First-principles data

| crystal | theory | remark | migration barrier of the interstitial B (along [-111]) [eV] | migration barrier of the interstitial B (along [1-45]) [eV] |
|---|---|---|---|---|
| diffusion of boron along a Σ7 (321)[-111] symmetrical tilt grain boundary in face-centered cubic iridium | r2SCAN meta-GGA | this method missed its lab check | 0.92 | 1.80 |